[TASK] GaAl5P6 (space group No. 146), neutral P vacancy defect (site 2 of 4), 48-atom cell: cell spin magnetic moment = 1 Bohr magnetons, maximum spin magnetic moment on a single atom = 0.174 Bohr magnetons
[DFT (r2SCAN)] LaY3O6 (space group No. 146), neutral Y vacancy defect (site 3 of 3), 70-atom cell: cell spin magnetic moment = 3 Bohr magnetons, maximum spin magnetic moment on a single atom = 0.623 Bohr magnetons
[DFT (r2SCAN)] Mg2ZrSnO6 (space group No. 146), neutral Mg vacancy defect (site 2 of 2), 40-atom cell: cell spin magnetic moment = 2 Bohr magnetons, maximum spin magnetic moment on a single atom = 0.284 Bohr magnetons
[DFT (r2SCAN)] Mg2ZnS3 (space group No. 9), substitutional Sb on the Mg site (site 2 of 2), 1 in 12: cell spin magnetic moment = 1 Bohr magnetons, maximum spin magnetic moment on a single atom = 0.331 Bohr magnetons
[r²SCAN+D3(BJ)] La2HfO5 (space group No. 63), neutral Hf vacancy defect, 48-atom cell: cell spin magnetic moment = 4 Bohr magnetons, maximum spin magnetic moment on a single atom = 0.829 Bohr magnetons
[DFT (r2SCAN)] LiSbF6 (space group No. 148), substitutional Zn on the Li site, 1 in 4 (remark: doubtful): cell spin magnetic moment = 0.407 Bohr magnetons, maximum spin magnetic moment on a single atom = 0.027 Bohr magnetons
[DFT-PBEsol] Ti4VPd3 (space group No. 123), neutral Pd vacancy defect (site 2 of 2), 32-atom cell (remark: doubtful): cell spin magnetic moment = 0.295 Bohr magnetons, maximum spin magnetic moment on a single atom = 0.171 Bohr magnetons
[DFT-PBEsol] RbLiCrO4 (space group No. 159), neutral Cr vacancy defect, 42-atom cell: cell spin magnetic moment = 6 Bohr magnetons, maximum spin magnetic moment on a single atom = 1.389 Bohr magnetons
[rev-vdW-DF2] WMo3Se3Te5 (space group No. 156), substitutional Br on the Se site (site 2 of 3), 1 in 9 (remark: doubtful): cell spin magnetic moment = 0.353 Bohr magnetons, maximum spin magnetic moment on a single atom = 0.075 Bohr magnetons
[DFT-PBEsol] spinel Mg2GeO4, substitutional C on the O site, 1 in 32: cell spin magnetic moment = 2 Bohr magnetons
[hybrid DFT (HSE06)] Ba2RuFeO6 (space group No. 225), substitutional S on the O site, 1 in 24 (remark: not the ground state; doubtful: the cells may be in different spin or electronic states, so their differences needn't come from the stated change): cell spin magnetic moment = 26 Bohr magnetons
[DFT (r2SCAN)] Na2UO4 (space group Pbam), Ca substituting for Na, 1 in 8: cell spin magnetic moment = 1 Bohr magnetons, maximum spin magnetic moment on a single atom = 0.268 Bohr magnetons
[r²SCAN+D3(BJ)] TiSn4S5Se5 (space group No. 156), substitutional Br on the Se site (site 3 of 5), 1 in 15 (remark: doubtful): cell spin magnetic moment = 0.479 Bohr magnetons, maximum spin magnetic moment on a single atom = 0.070 Bohr magnetons
[vdW-DF2] ZrGeO4 (space group No. 15), substitutional Be on the Ge site, 1 in 4: cell spin magnetic moment = 2.001 Bohr magnetons, maximum spin magnetic moment on a single atom = 0.495 Bohr magnetons
[DFT (r2SCAN)] MgCd4Zn3S8 (space group No. 156), substitutional Sb on the S site (site 5 of 8), 1 in 24 (remark: doubtful: two programs disagree under PBEsol): cell spin magnetic moment = 1 Bohr magnetons
[mTASK] Ga3Al2N2P3 (space group No. 8), neutral Ga vacancy defect (site 2 of 3), 30-atom cell (remark: doubtful: the moment doesn't fit the electron count, so bands are partly filled on this k-mesh): cell spin magnetic moment = 1.593 Bohr magnetons, maximum spin magnetic moment on a single atom = 0.405 Bohr magnetons
[DFT-PBEsol] M'-type GdTaO4, substitutional vanadium on the Ta site, 1 in 4: cell spin magnetic moment = 28 Bohr magnetons, maximum spin magnetic moment on a single atom = 6.871 Bohr magnetons
[DFT (r2SCAN)] SnBiSbTe4, neutral Sn-on-Sb antisite in a sheet, 28-atom cell: cell spin magnetic moment = 1 Bohr magnetons, maximum spin magnetic moment on a single atom = 0.114 Bohr magnetons
[DFT-PBEsol] Na3Ca2TaO6 (space group Fddd), neutral Ca vacancy, 24-atom cell: cell spin magnetic moment = 2 Bohr magnetons, maximum spin magnetic moment on a single atom = 0.607 Bohr magnetons
[BEEF-vdW] Ra2MgF6 (space group No. 139), neutral Ra vacancy defect, 45-atom cell: cell spin magnetic moment = 2 Bohr magnetons, maximum spin magnetic moment on a single atom = 0.251 Bohr magnetons
[SCAN+rVV10] CrIr2Rh (space group I-4m2), neutral Ir vacancy (site 1 of 2), 32-atom cell (remark: doubtful): cell spin magnetic moment = 15.64 Bohr magnetons
[DFT (r2SCAN)] Ga5Al3P8 (space group No. 8), neutral Ga vacancy defect (site 1 of 5), 32-atom cell (remark: doubtful: the moment doesn't fit the electron count, so bands are partly filled on this k-mesh): cell spin magnetic moment = 1.111 Bohr magnetons, maximum spin magnetic moment on a single atom = 0.389 Bohr magnetons
[DFT-PBEsol] NbMn2S6, As substituting for S (next to 1 Mn and 2 Nb) in a sheet, 1 in 18 (remark: doubtful): cell spin magnetic moment = 12.68 Bohr magnetons
[DFT (r2SCAN)] haydeeite (MgH6Cu3O6Cl2), neutral O vacancy defect, 36-atom cell: cell spin magnetic moment = 4 Bohr magnetons, maximum spin magnetic moment on a single atom = 0.702 Bohr magnetons
[TASK] KNaTeBr6 (space group No. 149), neutral Br interstitial, 27-atom cell: cell spin magnetic moment = 1 Bohr magnetons, maximum spin magnetic moment on a single atom = 0.395 Bohr magnetons
[r²SCAN+D3(BJ)] sanmartinite (ZnWO4), substitutional Sc on the Zn site, 1 in 4: cell spin magnetic moment = 1 Bohr magnetons, maximum spin magnetic moment on a single atom = 0.223 Bohr magnetons
[DFT (r2SCAN)] spinel Ge3N4, substitutional Na on the Ge site (6-fold site), 1 in 12: cell spin magnetic moment = 3 Bohr magnetons, maximum spin magnetic moment on a single atom = 0.405 Bohr magnetons
[r²SCAN+rVV10] Rb2MgMnF6 (space group No. 225), neutral F vacancy defect, 40-atom cell: cell spin magnetic moment = 19 Bohr magnetons, maximum spin magnetic moment on a single atom = 4.429 Bohr magnetons
[DFT-PBEsol] Co3PdNi (space group R3m), Fe substituting for Co (next to 9 Co and 3 Ni), 8.33% Fe (remark: doubtful: differences from other cells or methods may come from unequal k-meshes, smearings or other settings): cell spin magnetic moment = 25.01 Bohr magnetons
[AM05] Cs3KS2 (space group No. 115), substitutional Bi on the S site, 1 in 8: cell spin magnetic moment = 1.001 Bohr magnetons
[DFT (r2SCAN)] Ca2VMnO7 (space group Cm), neutral O vacancy (site 1 of 5), 33-atom cell: cell spin magnetic moment = 8 Bohr magnetons, maximum spin magnetic moment on a single atom = 2.362 Bohr magnetons
[DFT (r2SCAN)] orthorhombic AgAlO2, substitutional Ru on the Ag site, 1 in 8 (remark: doubtful): cell spin magnetic moment = 3.074 Bohr magnetons